Task: estimate the hybrid DFT (HSE06) result for a regular Si-Si bond with an added O atom near the Si4O5N2/Si(001) interface (0.1 Å from interface 2 on the amorphous Si4O5N2 side) (remark: one site in one model).
Answer: net spin moment, q = +1 1 μ_B, nearest-neighbor distance of the O atom, to Si, charge state +1 1.715 angstrom, IAO atomic charge of O for the defect in charge state +1 -0.83 e and Hirshfeld spin on the main spin-bearing atom, Si, q = +1 0.37 μ_B

Q: What does hybrid DFT (HSE06) give for N on O's site near the interface of amorphous HfO2 on amorphous SiO2 (0.7 Å into the amorphous HfO2 from interface 1, at a site bonded to 1 Hf + 1 Si) (remark: one site in one model)?
A: The net spin moment, q = +1 is 0.00 μ_B, the nearest-neighbor distance of the N atom, to O, charge state +1 is 1.539 angstrom and the IAO atomic charge of N for the defect in charge state +1 is -0.67 e.

Task: estimate the rev-vdW-DF2 on r2SCAN+rVV10 geometries result for one He atom on free-standing graphene with a trivacancy (noncovalently adsorbed).
Answer: M_tot (spin) 1 μ_B

Q: What does hybrid DFT (HSE06) give for a V_O–H complex near the Si(001)/HfO2 interface (1.1 Å into the amorphous HfO2 from interface 1, the upper (001) face of silicon against HfO2) (remark: one site in one model)?
A: The net spin moment, q = 0 is 1 μ_B, the nearest-neighbor distance of the H atom, to Si, charge state 0 is 1.720 angstrom, the IAO atomic charge of H for the defect in charge state 0 is -0.23 e and the Hirshfeld spin on the main spin-bearing atom, Si, q = 0 is 0.28 μ_B.

Q: What does HSE06+D3(BJ) give for an S vacancy near the interface between amorphous HfO2 and monolayer MoS2, HfO2 on top (1.5 Å into monolayer MoS2 from interface 1, site bonded to 3 Mo) (remark: one site in one model)?
A: The net spin moment, q = +1 is 1 μ_B, the shortest Mo-Mo distance across the vacancy in charge state +1 is 3.19 angstrom and the Hirshfeld spin on the main spin-bearing atom, Mo, q = +1 is 0.27 μ_B.

Q: What does hybrid DFT (HSE06) give for the V_N + 2H defect close to the interface of SiO2 on the polar faces of GaN (distance from interface 1 1.3 Å, within GaN, (0001) Ga-face in contact with SiO2) (remark: one site in one model)?
A: The net spin moment, q = -1 is 0.00 μ_B.

Q: What does RPBE-D3(0) on r2SCAN+rVV10 geometries give for one Cl atom on unsupported pristine monolayer WSe2 in the 1H phase (at the penetration transition state) (remark: bonds of the sheet break open; new bonds form within the sheet)?
A: The M_tot (spin) is 1 μ_B.

Task: estimate the hybrid DFT (HSE06) result for a silicon dangling bond (three carbon neighbors) with added bromine near the interface between SiO2 and the polar faces of 4H-SiC (0.8 Å deep in 4H-SiC, interface 1, Si-face (0001) 4H-SiC/SiO2) (remark: one site in one model; its depth differs with its charge).
Answer: net spin moment, q = 0 0.00 μ_B, nearest-neighbor distance of the Br atom, to Si, charge state 0 2.257 angstrom and IAO atomic charge of Br for the defect in charge state 0 -0.13 e

Q: What does hybrid DFT (HSE06) give for a near-interfacial As vacancy in the Al2O3/GaAs(001) heterostructure (Ga-terminated substrate) (1.7 Å from interface 1 toward the GaAs bulk, top cation-terminated (001) GaAs/Al2O3 boundary, bonds to 4 Ga) (remark: one site in one model; the defect moves or rebonds away from this site)?
A: The net spin moment, q = -3 is 0.00 μ_B and the shortest Ga-Ga distance across the vacancy in charge state -3 is 2.44 angstrom.

Task: estimate the rev-vdW-DF2 on r2SCAN+rVV10 geometries result for one F guest atom on suspended monolayer graphene with a V_2 vacancy in which the 4 rim carbons are replaced by O (at the penetration transition state) (remark: the spin state depends on the k-mesh).
Answer: M_tot (spin) 0.34 μ_B

Q: What does hybrid DFT (HSE06) give for a Si vacancy near the interface of HfO2/SiO2 on Si(110) (0.8 Å into the Si from interface 1, the upper (110) face of Si against SiO2, at a site bonded to 1 O + 3 Si) (remark: one site in one model)?
A: The net spin moment, q = -2 is 0.00 μ_B and the minimum O-Si distance across the vacancy (q = -2) is 1.70 angstrom.

Q: What does hybrid DFT (HSE06) give for interstitial-type O defect near the boundary of non-crystalline HfO2 on non-crystalline Al2O3 (0.9 Å deep in the amorphous Al2O3 measured from interface #2, number of bonds: 2 to O for charge +2 e, 2 to Al and 2 to Hf for charge -2 e) (remark: one site in one model; its depth differs with its charge)?
A: The net spin moment, q = +1 is 1 μ_B, the nearest-neighbor distance of the O atom, to O, charge state +1 is 1.358 angstrom, the IAO atomic charge of O for the defect in charge state +1 is -0.13 e and the Hirshfeld spin on the main spin-bearing atom, O, q = +1 is 0.57 μ_B.